compound & system & method & remark & quintet–triplet electronic energy gap (E$_Q$ − E$_T$) [eV] \\
\hline
gaseous Fe(OAc)3⁺ & triplet, cation of: tris(acetato)iron & PBE0-D3(BJ)//ωB97X-D3(BJ) & the quintet is spin-contaminated, so the true gap may differ much & 0.49 \\